First-principles data

Re-substituted 2H-MoS₂ (P63/mmc, 4.17% of Mo replaced, N_Re = 7.7×10²⁰ cm⁻³), bulk layered crystal, periodic array of neutral dopants, at the undoped r2SCAN+rVV10 lattice, no spin-orbit coupling
functional: TASK on r2SCAN+rVV10 geometries
remark: not checked against measurements
mean energy of the Re d level in the conduction band relative to the VBM: 1.40 eV
lower edge of the Re d level in the conduction band relative to the VBM: 1.26 eV
high-energy edge of the rhenium d level in the conduction band, measured from the top of the valence band: 1.51 eV
Re d-level filling in the conduction band: 2.0 %
Re weight (Re d level in CB): 28 %